{"formula": "reaction Ru(cymene)(tmm)* → Ru(cyclo[C(CH(CH3)2)CHCHC(CH2)CHCH])(tmm)* + H* on Ru(0001) precovered with 1.9 tmm per nm²", "case": "1.59 nm² cell, cymene: p-cymene, tmm: trimethylenemethane", "xc": "optB88-vdW//rev-vdW-DF2", "remark": "the same calculation in rev-vdW-DF2 missed its lab check on clean surfaces' barriers; the barrier may be too high, as the path starts above the reactants' lowest state; any barrier to entering the layer is left out", "energy of the transition state relative to the gas-phase reactant [eV]": -0.17}